crystal; case; functional; remark; result
carbon-doped oxide (SiCOH) with one CH3 for every three Si (amorphous Si30C10O55H30 model); reaction Si-CH3 + H2 → Si-H + CH4 of one molecule with one Si-CH3 bond, one typical bond, r = 1.84 Å, θ(Si–C–X) = 111°/111°/111°, nearest neighbors of attacked Si: 3 O and 1 C, of leaving C: 3 H and 1 Si; r2SCAN on r2SCAN+rVV10 geometries; "not checked against measurements; the glass is a bond-switching model"; pre-reactive complex energy relative to the separated reactants (free molecule and empty glass) 0.03 eV
V_O near the interface of m-HfO2 (001) over amorphous SiO2; d = 3.4 Å from interface 1 into a-SiO2, local coordination 2 × Si; hybrid DFT (HSE06); one site in one model; "net spin polarization N↑ − N↓ in charge state -2 0.00 μ_B; shortest distance between Si atoms on opposite sides of the vacancy, charge state -2 6.57 Å"
A-type lanthanum(III) oxide; Mn at the La position (Mn_La), spin state with total moment 3 μB for defect charge +1 and 4 μB for defect charge 0, metastable form of the defect at charge +1; HISS; "one charge is never the lowest (negative U); may be a broken-symmetry spin state; such values missed their lab check"; "E(q = +1, Req of q = 0) − E(q = +1, Req of q = +1) 1.12 eV; Huang–Rhys factor in charge state +1, starting from the geometry of charge state 0 41; ħΩ (charge +1, +1/0 configuration coordinate) 22 meV; E(q = 0, Req of q = +1) − E(q = 0, Req of q = 0) 1.22 eV; Huang–Rhys factor in charge state 0, starting from the geometry of charge state +1 42; ħΩ (charge 0, +1/0 configuration coordinate) 25 meV"
uncoated TiN(100) substrate; ordered monolayer of the thiol C4H10S (R-SH → RS* + ½ H2, R = butyl), molecular coverage 3.74 nm⁻², 1 per periodic cell; optB88-vdW on rev-vdW-DF2 geometries; "not checked against measurements; noisy by about 0.05 eV"; WF of the uncoated surface 3.20 eV
F_O in amorphous In-Ga-Zn-O (In:Ga:Zn = 3:1:1); at an O site with original Zn–O bonds of 2.00 and 2.06 Å and In–O bonds of 2.12 and 2.21 Å, EF at the CBM, referenced to ½F2 and ½O2; HISS; "a learned potential made the glass; not checked against measurements; one site in one model; in a larger cell the conduction band may take its electrons"; energy required to form the defect in charge state -1 0.72 eV
amorphous Si3N4, surface groups: 4.3 NH2/nm² + 4.3 NH/nm²; "bis(ethylcyclopentadienyl)ruthenium adsorbed on a full inhibitor layer of dichlorodimethylsilane (bound by SiMe2Cl2 + H* → SiC2H6Cl* + HCl; 2.6 per nm²), 1.16 nm² of surface per supercell"; transition-state theory on ωB97M-V//r2SCAN+rVV10; "not checked against measurements; one patch of a glass that a learned potential made; the slab has a lower form; with estimated vibrations"; "Arrhenius Ea for molecular desorption at 250 °C 0.84 eV; common logarithm of k_des in s⁻¹ for the molecularly adsorbed species leaving intact at 150 °C 8.2; common logarithm of k_des in s⁻¹ for the molecularly adsorbed species leaving intact at 250 °C 10.1; common logarithm of k_des in s⁻¹ for the molecularly adsorbed species leaving intact at 350 °C 11.4"
porous carbon-doped oxide (SiCOH) with a methyl-to-silicon ratio of 2:3 (Si27C18O45H54 supercell); reaction Si-O + HCl → Si-Cl + H-O of one molecule with one Si-O bond, one bond chosen as representative, 1.61 Å long, coordination 4 O at the attacked Si and 2 Si at the leaving O, angle at that O 149°; rev-vdW-DF2 on r2SCAN+rVV10 geometries; "barely checked against measurements; the glass is a bond-switching model; probably about 0.2 eV too low, to judge by coupled cluster on molecules"; "reaction barrier measured from the free molecule and the empty glass 1.31 eV; Ea (from the molecule's lowest state next to the bond) 1.70 eV"
amorphous In-Ga-Zn oxide (In:Ga:Zn = 10:1:1); O atom (bonded to 3 In and 1 Ga at 1.99 to 2.46 Å), defect-free, quenched sample 3; DFT (r2SCAN); "such values missed their lab check; a learned potential made the glass"; "NQCC C_Q for ¹⁷O 1.21 MHz; asymmetry parameter of the nuclear quadrupole interaction 0.79"